First-principles data

amorphous In-Ga-Zn oxide (In:Ga:Zn = 5:1:6), O atom (neighbours Zn at 2.01 Å (which has 4 O), In at 2.09 Å (4 O), In at 2.24 Å (5 O), In at 2.30 Å (6 O); 2.6 Å from the defect) at an O vacancy holding one H (charge +1; as H on metal; the missing O was bonded to 3 In and 1 Zn; nearest metals Zn at 2.0 Å, In at 2.3 Å, In at 2.4 Å, In at 2.8 Å and In at 2.8 Å) by HSE06 on r2SCAN geometries (remark: such values missed their lab check; a learned potential made the glass) → ¹⁷O C_Q 3.43 MHz, EFG asymmetry parameter η 0.73
alpha-quartz silica (P3_221), defect pair of As on the Si site and S on the O site, minimum-energy configuration at every charge state by r²SCAN (remark: not checked against measurements) → defect relaxation volume in charge state +1 at EF = E_VBM 15.8 Å³, relaxation volume at charge +1, Fermi level at the bottom of the conduction band 30.7 Å³, dE_f/dε_∥ ((001) biaxial strain, tension positive, charge state +1, EF = E_VBM) -59 meV/%, strain derivative of the defect formation energy for uniaxial stress along [100] (tensile strain positive), charge state +1, EF at the VBM, minimum over defect orientations -53 meV/%, max. dE_f/dε over orientations (uniaxial stress ∥ [100], tensile ε > 0, q = +1, EF = E_VBM) -1 meV/%
Ni(PF3)4* dissociation to Ni(PF3)3* + PF3* on Ni-precovered NiAl(110) (Al/Ni termination, 21.9 Ni adatoms nm⁻²), 1.64 nm² surface supercell by harmonic transition-state theory on RPBE//rev-vdW-DF2 (remark: may include the slab's own magnetism; the program warned about an electronic state; only an estimate, as no saddle converged; may be too fast, as any rise to the separated fragments isn't counted; further bonds break past the saddle; the reactant is unbound in this method, so this means little) → 200 °C forward rate constant, log10(k/s⁻¹) -3.7, 300 °C forward rate constant, log10(k/s⁻¹) -1.1, 400 °C forward rate constant, log10(k/s⁻¹) 0.7
rhombohedral perovskite lanthanum aluminate, Ta on the Al site by DD-RSH-CAM → zero-phonon line energy E_ZPL for capture of a hole by the defect with charge +1 5.35 eV, dFC (hole capture, initial charge state +1) 1.07 eV, mean phonon energy ħω for hole capture at q = +1 83 meV, lower-bound Huang-Rhys factor for capture of a hole by the defect with charge +1 13.0, classical barrier for nonradiative hole capture in charge state +1 4.26 eV, emission peak energy for radiative hole capture in charge state +1 4.28 eV
2H-WSe2:V (P63/mmc, 12.5% W-site substitution, [V] = 2.0×10²¹ cm⁻³), periodically doped layered bulk, dopants neutral, r2SCAN+rVV10 cell kept as before doping by r2SCAN on r2SCAN+rVV10 geometries (remark: the same calculation in HSE06 missed its lab check) → SOC-induced change in optical effective mass (undoped host, rigid bands, same hole concentration) 9 %
bare Ge(100) with asymmetric dimers in a p(2×2) arrangement, reaction MgCp2 → Mg(C5H5)* + C5H5* (dissociative adsorption), surface cell area 1.28 nm² by RPBE//r2SCAN+rVV10 (remark: not checked against measurements) → adsorption energy prior to reaction, negative for binding 0.32 eV, energy change on going from the separated reactants to the product 0.92 eV, ΔE_rxn from the separated reactants to the product, at the most favourable site found 0.20 eV
Ru(cymene)(chd) adsorbed on Ru(0001) precovered with 5.0 O per nm², 1.59 nm² cell, chd: 1,3-cyclohexadiene, cymene: p-cymene by rev-vdW-DF2 → shortest C–Ru bond length between adsorbate and surface 2.41 angstrom, shortest H–Ru bond length between adsorbate and surface 1.98 angstrom, maximum Ru–C bond distance in the adsorbate 2.25 angstrom, longest C-C bond length in the adsorbate 1.54 angstrom, C-H bond length of the adsorbed species 1.15 angstrom
diamond cubic Si (Fd-3m), Te on Si's site next to Zn on Si's site, charge +1, spin 1/2, about Cs symmetry, nucleus: Si with 4 Si at 2.36 to 2.37 Å, 2.36 Å from the atom with the most spin, mean of 2 alike by DD-PBE0 on HSE06 geometries (remark: probably depends on the cell's size; the isotropic part lacks core polarization) → isotropic hyperfine interaction with the ²⁹Si nucleus -2.75 MHz, anisotropic HF interaction constant b for ²⁹Si (defined by A∥ = a + 2b) -4.23 MHz
the reaction Si2Cl6* → SiCl2SiCl3* + Cl* on Si-terminated C54-TiSi2(111) precovered with 8.8 Si per nm², 1.36 nm² cell by rev-vdW-DF2 (remark: not checked against measurements) → ΔrE for separately adsorbed species -0.64 eV
SiH2Cl2* → SiHCl2* + H* on Si-terminated PtSi(011) (b < a < c) with 15.8 Si nm⁻² preadsorbed, 1.58 nm² surface supercell by harmonic transition-state theory on rev-vdW-DF2 (remark: this method missed its lab check on clean surfaces' barriers; the search may have missed a lower arrangement of the layer) → 200 °C forward rate constant, log10(k/s⁻¹) 5.2, 300 °C forward rate constant, log10(k/s⁻¹) 6.3, 400 °C forward rate constant, log10(k/s⁻¹) 7.0, log10 of the probability of reaction per surface impingement from the gas at 300 °C -6.1
gas-phase dissociative electron attachment e⁻ + LaH(OEt)2 → LaH(OEt)⁻ + OEt by CCSD(T)//ωB97X-D3(BJ) (remark: not checked against measurements; spin-contaminated; a structure keeps a stray imaginary mode) → thermochemical reaction threshold ΔE(0 K) 4.02 eV
4H-silicon carbide, defect pair of S on the C site and an interstitial O atom, 4H polytype, charge +1, spin 1/2, on the quasi-cubic site of C, about C1 symmetry, nucleus: Si with 4 C at 1.80 to 1.89 Å, 1.8 Å from the atom with the most spin by HSE (remark: this charge is never the stable one; the isotropic part lacks core polarization) → ²⁹Si HFC Axx (principal value of smallest magnitude) 26.0 MHz, ²⁹Si hyperfine parameter A2 (principal values ordered by magnitude) 30.5 MHz, ²⁹Si principal hyperfine coupling constant of largest magnitude 32.5 MHz
B1-phase AlN with Sb occupying 4.17% of cation sites, zero pressure, one Al46Sb2N48 SQS by HSE06 on r2SCAN+rVV10 geometries (remark: the same calculation in r2SCAN+rVV10 missed its lab check) → ΔE vs. wurtzite (B4) 391.0 meV per formula unit
monoclinic zirconia (P2_1/c), defect pair of Y on the Zr site and a vacancy on the O sublattice, charge 0, spin 1/2, on the O site with 3 Zr at a mean 2.09 Å, about C1 symmetry, nucleus: Zr with 6 O at 2.05 to 2.27 Å, 3.49 Å from the atom with the most spin by r2SCAN on HSE06 geometries (remark: not checked against measurements) → ⁹¹Zr quadrupole coupling constant CQ -45.6 MHz
cubic indium oxide, defect pair of Ga on the In site and Zr on the In site, net charge +1, on 6-fold In (In–O distance 2.18 Å) and 6-fold In (In–O distances 2.13 to 2.23 Å) sites by r²SCAN (remark: such values missed their lab check) → initial-state ΔBE(O 1s) vs. defect-free crystal (single atom at r = 0.8 Å from defect center) 0.36 eV, initial-state O 1s core-level binding energy shift relative to pristine bulk for an atom 2.5 Å from the defect center (3rd highest value among 3 inequivalent site types at that distance) 0.26 eV, initial-state O 1s core-level binding energy shift relative to the pristine crystal for an atom 2.5 Å from the defect center (2nd highest value among 3 inequivalent site types at that distance) 0.42 eV, oxygen 1s initial-state core-level shift (CLS) in binding energy with respect to the pristine crystal, for the one atom with the highest value among 3 inequivalent types 2.5 Å from the center of the defect 0.52 eV, initial-state ΔBE(O 1s) vs. defect-free crystal (single atom at r = 2.6 Å from defect center) 0.24 eV, initial-state ΔBE(O 1s) vs. defect-free crystal (single atom at r = 2.9 Å from defect center) 0.29 eV
clean Si0.25Ge0.75(001)-(2×1) surface, band of the symmetric B-H stretch of BH2 bonded to Si (one mode per cell) at the reacting site after the step BH3(g) → BH2* + H* (at the two atoms of one dimer (bare Si and bare Si)), 2.5 nm² supercell by r2SCAN+rVV10 (remark: the product may have lower forms) → average bond length for the stretching mode 1.194 angstrom, axial component of the bond's Cartesian interatomic force constant 22.1 eV/Å²
a-InGaZnO (In:Ga:Zn = 1:3:2), O atom (bonded to 1 In, 1 Ga and 1 Zn; to 1 In, 2 Ga and 1 Zn without the defect; 2.78 Å from the defect) at an O vacancy (charge 0; the missing O was bonded to 1 Ga and 3 Zn; nearest metals Zn at 1.2 Å, Ga at 1.4 Å, Zn at 3.0 Å, Zn at 3.2 Å and Ga at 3.2 Å) by LAK on r2SCAN geometries (remark: such values missed their lab check; a learned potential made the glass; includes a lasting rearrangement of the glass) → ¹⁷O C_Q 2.23 MHz
tetragonal Al3Ru2 (I4/mmm), B at a vacancy trap on the Ru sublattice, B with 4 Ru and 1 Al neighbors, one Al leaving its site to form the antisite Al_Ru by PBEsol on rescaled r2SCAN geometries (remark: not checked against measurements) → binding energy Eb between the vacancy and the B interstitial (zero-point vibrations omitted, positive if binding is favourable) 1.23 eV, trapping energy of interstitial boron at the vacancy (positive if trapping is favourable, including r2SCAN zero-point energy) 1.26 eV
organosilicate glass (SiCOH) with CH2 as a quarter of its bridges (modelled as Si32C16O48H32), reaction Si-C + HBr → Si-Br + H-C of one molecule with one Si-C bond, at one 1.87 Å bond picked for a low product, with the attacked Si bonded to 2 O and 2 C, and the leaving C to 2 H and 2 Si at angles of 103°, 114° and 116° to the bond by PBE0-D3(BJ) on r2SCAN+rVV10 geometries (remark: the same calculation in r2SCAN+rVV10 missed its lab check on reaction energies; the glass is a bond-switching model) → ΔrE relative to the infinitely separated molecule and glass, negative if exoergic -1.20 eV
gas-phase oxidative addition Rh(acac)(cod) + CH3CH2I → Rh(C2H5)(acac)(cod)I, acac: acetylacetonate, cod: 1,5-cyclooctadiene by ωB97M-V//ωB97X-D3(BJ) → κ_Eckart (highest TS, 100 °C) 1.1, κ_Eckart (highest TS, 200 °C) 1.1, κ_Eckart (highest TS, 300 °C) 1, κ_Eckart (highest TS, 400 °C) 1
h-BN (P63/mmc), N on B's site next to O on N's site, at the measured lattice, charge +1, Cs symmetry, atom: the defect's O, with 2 B as neighbours by r²SCAN → ∠(B–O–B) 123 degrees
SiH3Cl* → SiH2Cl* + H* on Si-terminated IrSi(011) (b < a < c) with 7.6 Si nm⁻² preadsorbed, 1.57 nm² surface supercell by RPBE//rev-vdW-DF2 (remark: the reactant is unbound in this method, so this means little) → activation energy from the adsorbed reactant 0.30 eV
amorphous oxide of Ga and Zn in the atomic ratio 2:1, Ga atom (bonded to 4 O; 2.60 Å from the defect) at interstitial H (charge -1; as a hydroxyl; nearest metals Zn at 2.4 Å, Ga at 2.4 Å, Ga at 2.4 Å, Zn at 2.5 Å and Ga at 2.6 Å) by LAK on r2SCAN geometries (remark: such values missed their lab check; a learned potential made the glass; metals trap two of the electrons; includes a lasting rearrangement of the glass) → C_Q(⁷¹Ga) -18.9 MHz
Si dangling bond (backed by three O) with added H near the interface of SiO2 on Si0.5Ge0.5(001) strained to Si, in the amorphous SiO2, 3.2 Å away from interface 2 by HSE (remark: one site in one model; shallow levels aren't counted; a lower structure may be missing) → charge state stable throughout the band gap of Si0.5Ge0.5 0.00 e